NiHfF7 (space group P21) (start: r²SCAN) was studied in DFT (r2SCAN), where its r2SCAN mean-field band gap underlying one-shot GW equals 0.75 eV.

CuF2 (space group Pnnm) (start: r²SCAN) was studied in DFT (r2SCAN), where its r2SCAN mean-field band gap underlying one-shot GW equals 0.83 eV.

CoScCrO4 (space group Imma) (start: r²SCAN) was studied in DFT (r2SCAN), where its r2SCAN mean-field band gap underlying one-shot GW equals 1.56 eV.

Zn2Fe3RhO8 (space group R-3m) (start: r²SCAN) was studied in DFT (r2SCAN), where its r2SCAN mean-field band gap underlying one-shot GW equals 0.73 eV.